First-principles data

| Formula | Space group | System | Theory | Remark | Result |
|---|---|---|---|---|---|
| Ga2InAs3(010) surface | No. 44 | film thickness 6.2 Å | WC | doubtful: the gap is so narrow that the bands may be crossed or inverted | calculated smallest direct gap 0.912 eV |
| LaIn3 | Pm-3m | - | GGA-PBE | - | density of states N(E) averaged over approximately EF ± 0.4 eV 0.509 states/eV per atom |
| TiHfPbMgO6 | No. 160 | - | GGA-PBE | - | formation energy per atom -2.59 eV per atom |
| AgCuAu2Na12O8 | No. 38 | - | r²SCAN | - | average volume per atom 17.5 Å³ per atom |